At the DFT-PBEsol level, the band of the antisymmetric C-H stretch of CH3 bonded to Si (6 modes per cell) at the reacting site before the step O-SiMe3* + SiH2Cl2 → O-SiH2Cl* + SiMe3Cl (earlier: SiMe3(NMe2) binds at O-H and loses NMe2 as HNMe2) on hydroxylated (101) face of α-cristobalite SiO₂ with 4.9 OH nm⁻² present as single silanols (cell covering 1.6 square nanometres) shows a bond length averaged over the stretching bonds of 1.104 Å.
According to DFT-PBEsol, the band of the Si-H stretch of SiH bonded to three Si (mixed with the As-H stretch of AsH2 bonded to Si; 3 modes per cell) at the reacting site after the step AsH3(g) → AsH2* + H* (at two bonded surface atoms (bare Si and bare Si)) on otherwise H-terminated Si(110) (cell covering 1.3 square nanometres) (remark: the product may have lower forms) has a bond length averaged over the stretching bonds of 1.508 Å.
At the r²SCAN+rVV10 level, the band of the Si-H stretch of SiH3 bonded to O (the 2nd highest in wavenumber of 3 such; one mode per cell) at the reacting site after the step O-H* + SiH3(NiPr2) → O-SiH3* + HNiPr2 on a-InGaZnO₄ terminated by OH at an areal density of 6.9 nm⁻² (cell covering 1.2 square nanometres) (remark: one small patch, and a learned potential made the glass; the product may have lower forms) shows a bond length averaged over the stretching bonds of 1.493 Å and an interatomic force constant along the bond axis, from the Cartesian Hessian of 15.6 eV/Å².
According to r²SCAN+rVV10, the band of the Si-O stretch of O bonded to Hf and Si (one mode per cell) at the reacting site after the step O-H* + SiCl4 → O-SiCl3* + HCl on hydroxylated monoclinic HfO₂(1̄11) slab carrying 2.3 bridging and 2.3 terminal OH groups per square nanometer (cell covering 1.3 square nanometres) (remark: the product may have lower forms) has a bond length averaged over the stretching bonds of 1.629 Å and an interatomic force constant along the bond axis, from the Cartesian Hessian of 24.9 eV/Å².